When NaAlH4 (Cmcm) is calculated with hybrid DFT (HSE06), the calculated band gap E$_g$ is 6.05 eV.